rhombohedral magnesium silicon nitride (R3̄m) by SCAN (remark: doubtful: it includes the strain energy of another functional's geometry) => E − E(Pna21) 288.1 meV per atom